Computed values

We ran DFT (PBEsol) on ScRhAs (P-62m) and found that its average volume per atom is 16 Å3/atom.

We ran r2SCAN+rVV10 on substitutional titanium on the niobium site (site 1 of 3) in MoNb$_5$ (P4/mmm) (1 in every 20 substituted) and found that its near-Fermi-level density of states (DOS, window half-width ≈ 0.4 eV) is 1.179 states/eV per atom.